DFT results

HSE06 predicts that a tantalum interstitial defect in α-Al2O3 (space group R-3c) (net spin 1 μB at charge +4 and 0 μB at charge +3) (remark: the same atoms are lower as another defect; an unsure charge correction; one vibration describes it poorly; such values missed their lab check) has a S (q = +4, from the q = +3 geometry) of 34, a 1D effective phonon energy ħΩ, charge +4, +4/+3 CCD of 35 meV, a S (q = +3, from the q = +4 geometry) of 44, a 1D effective phonon energy ħΩ, charge +3, +4/+3 CCD of 52 meV, an emission linewidth at 0 K for electron capture by the +4 charge state of 0.58 eV and a free-to-bound emission linewidth at 0 K (hole capture in charge state +3) of 0.60 eV. r2SCAN gives a carbon interstitial defect in zinc-blende GaAs (space group F-43m) (net spin 2 μB at charge 0 and 1 μB at charge -1) (remark: the spin is unsure; one vibration describes it poorly; such values missed their lab check) a S (q = 0, from the q = -1 geometry) of 42, a 1D effective phonon energy ħΩ, charge 0, 0/-1 CCD of 8 meV, a S (q = -1, from the q = 0 geometry) of 29, a 1D effective phonon energy ħΩ, charge -1, 0/-1 CCD of 15 meV and a free-to-bound emission linewidth at 0 K (hole capture in charge state -1) of 0.13 eV. HSE06 predicts that a vacancy–tungsten defect pair (V_{Hf}–W_{Hf}) in monoclinic HfO2 (space group P21/c) (net spin 0 μB at charge 0 and 1 μB at charge -1) (remark: one charge is never the lowest (negative U); one vibration describes it poorly; from an extrapolated curve; such values missed their lab check) has a S (q = 0, from the q = -1 geometry) of 46.